Simulation summary

* Cs3Li2NpBr9 [P-3m1]: r2SCAN+U formation energy -1.87 eV/atom
* MnCmSe₃ [Cmcm]: r2SCAN formation energy -1.39 eV/atom